Simulation summary

formula & space group & system & functional & remark & result \\
\hline
tetragonal Sr₂HfSnS₆ (strontium hafnium tin sulfide) & P4/mmm & at 2.5 GPa & PBE & doubtful & D(E) averaged from about 0.2 eV below to about 0.2 eV above EF 0.213 states/eV per atom \\
tetragonal Ba₂FeNbO₆ (barium iron niobium oxide) & P4/mmm & -1% biaxial strain in the (110) plane & r²SCAN+rVV10 & not the ground state & D(E) averaged from about 0.2 eV below to about 0.2 eV above EF 0.132 states/eV per atom; spin polarization near EF -45.54 %; maximum local spin moment 3.994 μB \\
cubic Li₂Pb intermetallic & Fd3̄m & on the lattice of Ga2Pb & r2SCAN & - & D(E) averaged from about 0.2 eV below to about 0.2 eV above EF 0.434 states/eV per atom \\
monoclinic SrZrNi₄P₄ (strontium zirconium nickel phosphide) & C2/m & -1.5% biaxial strain in the (100) plane & PBEsol & - & D(E) averaged from about 0.2 eV below to about 0.2 eV above EF 0.316 states/eV per atom; strain energy 5.053 meV per atom; avg. in-plane stress (+ = tension) -4.076 GPa \\